First-principles data

F7HfNi [P2_12_12_1, #19]
functional: r2SCAN+rVV10
bulk modulus: 78 GPa

Sc3TiAs4 [Cmmm]
functional: r²SCAN
bulk modulus: 100 GPa